{"compound": "Ga3AlN4", "space_group": "I-42m, tetragonal", "system": "Al_{Ga}^{×} center (site 1 of 2), pure-element reservoirs, 32-atom supercell", "method": "DFT (r2SCAN)", "formation energy E_f [eV]": -1.98}
{"compound": "fluorite-type PtSn2", "space_group": "Fm-3m, cubic", "system": "Ru_{Pt} center, 1/8 substitution", "method": "hybrid DFT (HSE06)", "remark": "doubtful", "substitutional energy [eV]": 0.66}
{"compound": "Y3Pt2Au3", "space_group": "P31m", "method": "r2SCAN+SOC", "density of states within about 0.4 eV of the Fermi energy [states/eV per atom]": 0.532}
{"compound": "Nb8V2Mo (100) surface", "space_group": "C2/m, monoclinic", "system": "thickness t = 22.6 Å", "method": "hybrid DFT (HSE06)", "computed energy gap [eV]": 0.00}
{"compound": "CaCdI4", "space_group": "C2/m, monoclinic", "system": "atomically thin sheet, 1L nanosheet", "method": "r2SCAN+D3(BJ)+SOC", "heat of formation [eV atom⁻¹]": -1.45}
{"compound": "Ti3TaC2N2", "space_group": "R-3m", "system": "Nb substituting for Ta, 1 in 4", "method": "hybrid DFT (HSE06)", "density of states within about 0.4 eV of the Fermi energy [states/eV per atom]": 0.295}
{"compound": "YbBr2 (ytterbium(II) bromide)", "space_group": "Pnnm, orthorhombic", "system": "(010)-oriented surface, thickness t = 10.1 Å", "method": "DFT (r2SCAN)", "remark": "4f levels left out", "VBM depth below vacuum [eV]": 7.70}
{"compound": "Y8FeSb3Te4", "space_group": "R-3m, rhombohedral", "method": "DFT (r2SCAN)", "density of states within about 0.4 eV of the Fermi energy [states/eV per atom]": 0.525}
{"compound": "ZrRh2", "system": "(100)-oriented film, thickness ≈ 11 Å, Ru substituted for the outermost Rh", "method": "DFT (PBEsol)", "average nearest-neighbor distance ⟨d_NN⟩ [Å]": 2.640, "thickness d from the bottommost to the topmost atom [Å]": 9.632, "nearest-neighbour distance from a substitution site to the rest of the slab [Å]": 2.564}
{"compound": "RuIr2Co", "space_group": "I-4m2, tetragonal", "method": "DFT (PBEsol)", "density of states within about 0.4 eV of the Fermi energy [states/eV per atom]": 1.239}
{"compound": "EuH2 (europium(II) hydride)", "space_group": "Pnma, orthorhombic", "system": "(010)-oriented surface, thickness t = 3.6 Å", "method": "DFT (r2SCAN)", "remark": "doubtful: it includes the strain energy of another functional's geometry", "surface energy per unit area [J/m2]": 0.68}
{"compound": "MgZrRhIn", "space_group": "F-43m, cubic", "method": "LDA+SOC", "remark": "without LO-TO splitting", "highest Γ-point phonon frequency [cm⁻¹]": 300}
{"compound": "RuNi3Al4 (110) surface", "space_group": "P4/mmm, tetragonal", "system": "thickness t = 8.3 Å", "method": "hybrid DFT (HSE06)", "remark": "doubtful: it includes the strain energy of another functional's geometry", "surface energy per unit area [J/m2]": 1.92}
{"compound": "Ge2Si3C3", "space_group": "Pm", "system": "Al substituting for C (site 1 of 3), 1 in 12", "method": "r2SCAN+SOC", "density of states within about 0.4 eV of the Fermi energy [states/eV per atom]": 0.092}
{"compound": "TiCoSn", "space_group": "Pnma, orthorhombic", "system": "Pb_{Sn} center, 1/8 substitution", "method": "hybrid DFT (HSE06)", "remark": "doubtful: it includes the strain energy of another functional's geometry", "substitutional energy [eV]": 0.85}
{"compound": "K2NaIrH6", "space_group": "Fm-3m, cubic", "method": "HISS", "computed lowest direct band-gap energy E_dir [eV]": 4.547}
{"compound": "Al3As2Sb", "space_group": "P63mc", "system": "(10-10) surface, 7.1 Å film", "method": "r2SCAN+rVV10", "remark": "doubtful: it includes the strain energy of another functional's geometry", "surface energy per unit area [J/m2]": 0.73}
{"compound": "Y4As3Te", "space_group": "P63/mmc, hexagonal", "system": "Se_{Te} center, 1/6 substitution", "method": "BEEF-vdW", "remark": "doubtful: it includes the strain energy of another functional's geometry", "substitutional energy [eV]": -0.64}
{"compound": "Zr2InN", "system": "(11-20) film, about 10 Å thick (on the ordered crystal's own axes), with Bi for the outermost In", "method": "SG4", "work function φ [eV]": 3.23}
{"compound": "Au8Sn2SiGeSb4", "space_group": "C2/m, monoclinic", "method": "DFT (PBEsol)", "atomic volume [Å^3/atom]": 21.4}
{"compound": "Cs6Na3Ir3O2Cl16", "space_group": "P1, triclinic", "system": "middle pair", "method": "DFT-LDA", "remark": "doubtful: it includes the strain energy of another functional's geometry", "E(pair) − E(isolated defects) [eV]": -0.080}
{"compound": "K3MnH5", "space_group": "I4/mcm, tetragonal", "system": "Vac_{K}^{×} center (10-fold site), supercell of 36 atoms", "method": "DFT-LDA", "remark": "not the ground state", "net spin magnetic moment per cell [Bohr magnetons]": 19, "maximum local spin moment [Bohr magnetons]": 4.611}
{"compound": "Ba2Sr2Zn", "space_group": "I4/mmm", "method": "PET-OMAD-S (machine-learned potential)", "atomic volume [Å^3/atom]": 45.0}
{"compound": "GeBiTe3", "space_group": "P-31m, trigonal", "system": "Pb_{Bi} center, 1/6 substitution", "method": "r2SCAN+D3(BJ)", "cell length a [Å]": 7.345, "c lattice constant [Å]": 7.377, "⟨d⟩ from the doped site to its 6 NNs [Å]": 3.215, "per-atom volume change ΔV/V_0 [%]": -1.330}
{"compound": "BaCrP2O7", "space_group": "P-1, triclinic", "system": "Au_{Cr} center, 1/4 substitution", "method": "SOGGA11", "net spin magnetic moment per cell [Bohr magnetons]": 11, "maximum local spin moment [Bohr magnetons]": 3.745}
{"compound": "GaAl6P2As5", "space_group": "R3m, rhombohedral", "system": "Vac_{As}^{×} center (site 1 of 5), supercell of 42 atoms", "method": "r2SCANh", "computed E_LUMO − E_HOMO [eV]": 0.000}
{"compound": "Mg3RhPt2 (10-10) surface", "space_group": "P-3m1, trigonal", "system": "thickness t = 11.4 Å", "method": "r2SCAN+SOC", "work function φ [eV]": 4.08}
{"compound": "WMo9", "space_group": "P4/mmm, tetragonal", "method": "HSE12", "computed energy gap [eV]": 0.00}
{"compound": "KP", "space_group": "P212121", "system": "(100) surface, 12.0 Å film", "method": "PBEsol+D3(BJ)", "remark": "doubtful: it includes the strain energy of another functional's geometry", "surface energy per unit area [J/m2]": 0.67}
{"compound": "In3Ga3STe5", "space_group": "Cm, monoclinic", "system": "atomically thin sheet, 2 ML", "method": "r2SCAN+D3(BJ)", "average nearest-neighbor distance ⟨d_NN⟩ [Å]": 2.597, "thickness d from the bottommost to the topmost atom [Å]": 13.02, "average layer-to-layer distance [Å]": 7.563}
{"compound": "BaAl2S4 (barium thioaluminate)", "space_group": "P4/nbm, tetragonal", "system": "Vac_{Al}^{×} center (site 1 of 2), supercell of 28 atoms", "method": "hybrid DFT (HSE06)", "average outward movement of the atoms coordinating the defect site [Å]": -0.273, "maximum atomic displacement in the host lattice [Å]": 0.676}
{"compound": "YbH2O2Cl (010) surface", "space_group": "P21/m, monoclinic", "system": "thickness t = 5.3 Å", "method": "DFT (PBEsol)", "surface energy per unit area [J/m2]": 0.58}